Compound, Symmetry, System, Method, Remark, Result
AgBr₆CuIr, No. 146, "+2.4% biaxial strain in (0001), no Poisson relaxation", r2SCAN+D3(BJ), -, DOS within ~0.2 eV of E_F 0.713 states/eV per atom; spin polarisation near the Fermi level -74.96 %; largest single-site spin moment (m_max) 0.379 Bohr magnetons; strain energy 8.072 meV per atom; mean in-plane stress σ_∥ (positive = tensile) 2.025 GPa
Cu₄GaMg₃, No. 139, -, r2SCAN+SOC, -, DOS within ~0.2 eV of E_F 0.212 states/eV per atom
CoGePtSi, No. 6, at the lattice parameters of PtPdGeSi, DFT-PBEsol, -, DOS within ~0.2 eV of E_F 0.359 states/eV per atom
SnTiTe4, P2/m, -, DFT-r2SCAN, -, DOS within ~0.2 eV of E_F 0.386 states/eV per atom
W2Ir3Co3, P-6m2, -1.5% biaxial strain in the (11-20) plane, DFT-PBEsol, -, DOS within ~0.2 eV of E_F 0.680 states/eV per atom; spin polarisation near the Fermi level 5.26 %; largest single-site spin moment (m_max) 0.483 Bohr magnetons; strain energy 12.47 meV per atom; mean in-plane stress σ_∥ (positive = tensile) -10.20 GPa
MgNi₄Si₃Y₂, No. 115, "biaxial ε_∥ = +0.5%, (110) plane", DFT-PBEsol, -, DOS within ~0.2 eV of E_F 0.663 states/eV per atom; strain energy 0.454 meV per atom; mean in-plane stress σ_∥ (positive = tensile) 0.982 GPa
S₂SeTe₂Zn₅, No. 12, -, DFT-r2SCAN, -, DOS within ~0.2 eV of E_F 0.114 states/eV per atom
AuCu, No. 221, "biaxial ε_∥ = +2.4%, (001) plane", LDA (VWN), -, DOS within ~0.2 eV of E_F 0.310 states/eV per atom; average v_F 10.41 10⁵ m/s
CCo₃Li, No. 221, -, AM05, -, DOS within ~0.2 eV of E_F 0.989 states/eV per atom; spin polarisation near the Fermi level -81.99 %; largest single-site spin moment (m_max) 0.701 Bohr magnetons
C₃Hf₃MoN, No. 38, -, LAK, -, DOS within ~0.2 eV of E_F 0.333 states/eV per atom
AgAl₆CoCu₂, No. 156, -, DFT-PBEsol, -, DOS within ~0.2 eV of E_F 0.196 states/eV per atom; Hill shear modulus 75.45 GPa; Hill Young's modulus E_H 187.2 GPa; elastic constant C11 215.3 GPa; elastic constant C12 82.71 GPa; elastic constant C13 53.29 GPa
Fe₃Mn₅, No. 65, -, DFT (LDA), -, DOS within ~0.2 eV of E_F 1.491 states/eV per atom; largest single-site spin moment (m_max) 0.000 Bohr magnetons
Ag₂CaO₄Sn, No. 10, at the lattice parameters of K₂CaSnO₄, DFT-PBEsol, -, DOS within ~0.2 eV of E_F 0.320 states/eV per atom
C54 titanium disilicide, No. 70, "[100], [001] shear strain component = +2.25%", HSE12s, -, DOS within ~0.2 eV of E_F 0.278 states/eV per atom
Mo₄Nb₂Ta₃, No. 164, at the lattice parameters of Nb₂W₃Mo₄, TM, -, DOS within ~0.2 eV of E_F 0.700 states/eV per atom
Cu3Ti-type Cu₃Sn, -, "[100], [010] shear strain component = +3.6%", DFT-PBEsol, -, DOS within ~0.2 eV of E_F 0.265 states/eV per atom; strain energy 3.646 meV per atom; tangential stress 2.259 GPa
Cr2TaMoC4, P2/m, -, DFT-PBEsol, -, DOS within ~0.2 eV of E_F 0.599 states/eV per atom; spin polarisation near the Fermi level 38.36 %; Hill shear modulus 180.4 GPa; Hill Young's modulus E_H 453.1 GPa; largest single-site spin moment (m_max) 1.637 Bohr magnetons; Poisson's ratio (Hill) 0.256
Y2AuCd, Fm-3m, -, SCAN+rVV10, -, DOS within ~0.2 eV of E_F 0.571 states/eV per atom; average v_F 5.308 10⁵ m/s
tetragonal IrTi, -, "[001], [100] shear strain component = +1.8%", DFT-PBEsol, -, DOS within ~0.2 eV of E_F 0.975 states/eV per atom; average v_F 4.325 10⁵ m/s; strain energy 1.173 meV per atom; tangential stress 1.434 GPa
Ag₂PtTi, No. 123, -, r2SCAN-L, -, DOS within ~0.2 eV of E_F 0.817 states/eV per atom; average v_F 3.549 10⁵ m/s; spin polarisation near the Fermi level 38.77 %; largest single-site spin moment (m_max) 0.943 Bohr magnetons
RhPtAl2, P4/mmm, -, DFT-PBEsol, -, DOS within ~0.2 eV of E_F 0.268 states/eV per atom; average v_F 8.154 10⁵ m/s; Hill shear modulus 88.77 GPa; Hill Young's modulus E_H 233.4 GPa; elastic constant C11 310.5 GPa; elastic constant C12 145.8 GPa
AlHfNi, No. 189, uniaxially strained by -3.6% along [11̄00], WC, -, DOS within ~0.2 eV of E_F 0.524 states/eV per atom
Al₆Eu₂MgZn, No. 21, "biaxial ε_∥ = +3%, (100) plane", DFT-HSE06, doubtful, DOS within ~0.2 eV of E_F 0.208 states/eV per atom
Co₂Ge₂Pd, No. 127, -, DFT-r2SCAN, -, DOS within ~0.2 eV of E_F 0.551 states/eV per atom
V5CuOs4, P4/mmm, on the lattice of V5CuFe4, vdW-DF, -, DOS within ~0.2 eV of E_F 1.157 states/eV per atom
GaIn₂La₃, No. 164, "+1.6% biaxial strain in (112̄0), no Poisson relaxation", DFT (LDA), -, DOS within ~0.2 eV of E_F 0.598 states/eV per atom
Ca2IrZnC, P4/mmm, -, AM05, -, DOS within ~0.2 eV of E_F 0.454 states/eV per atom
Ag₂NbTa₃W₂, No. 25, at 3 gigapascals, DFT-HSE06, -, DOS within ~0.2 eV of E_F 0.683 states/eV per atom
Fe₂MoPt, No. 119, -, DFT-r2SCAN, doubtful, DOS within ~0.2 eV of E_F 0.687 states/eV per atom; average v_F 2.945 10⁵ m/s; spin polarisation near the Fermi level -18.97 %; largest single-site spin moment (m_max) 2.761 Bohr magnetons; local orbital moment on the most magnetic species 0.061 Bohr magnetons
ErZrCo2, P4/mmm, -, DFT-HSE06, -, DOS within ~0.2 eV of E_F 0.353 states/eV per atom; spin polarisation near the Fermi level 36.43 %; largest single-site spin moment (m_max) 2.756 Bohr magnetons
Mg2SnTe3, P-3m1, -, SCAN, -, DOS within ~0.2 eV of E_F 0.021 states/eV per atom
AlMo₃, No. 225, -, optB88-vdW, -, DOS within ~0.2 eV of E_F 0.821 states/eV per atom; average v_F 4.549 10⁵ m/s